Simulation summary

PBEsol run on HgPd2Te3 [P-3m1, no. 164] finished: ρ = 9.221 g cm⁻³, mean nearest-neighbour distance = 2.673 Å, cell parameter a = 7.909 Å, unit-cell edge length c = 5.294 Å, average nearest-neighbor distance around Pd (CN = 6) = 2.701 Å
PBEsol run on B1 silver(I) chloride(001) surface, 16.6 Å film finished: EA = 4.67 eV [measured: AgCl (Fm-3m): electron affinity = 3 eV]
PBEsol run on C3Hf2Zr(10-10) surface [P-3m1, no. 164], 5.7 Å film finished: mean nearest-neighbour distance = 2.127 Å, distance between the top and bottom atomic planes of the slab = 4.327 Å, separation of the closest pair of atoms = 2.123 Å
PET-MAD-S 1.6 (machine-learned potential) run on In2AlPSb2 [P3m1], (11-20) surface, 4.4 Å film finished: surface energy σ = 0.36 J m-2
PBE+D3 run on ordered Cs0.5Rb0.5F(11-20) surface [R-3m, no. 166], 8.4 Å film finished: IP = 5.21 eV
PBEsol run on CoFeP(001) surface [Pnma, no. 62], 12.9 Å film finished: surface energy σ = 2.42 J m-2
r2SCAN run on Al6CuNi2Pt(11-20) surface [P3m1, no. 156], 4.1 Å film finished: mean nearest-neighbour distance = 2.441 Å, distance between the top and bottom atomic planes of the slab = 2.204 Å, separation of the closest pair of atoms = 2.379 Å
rigid-ion Morse (force field) run on Al4GeO8(001) surface [C2/m, no. 12], 7.6 Å film finished: surface energy σ = 2.21 J m-2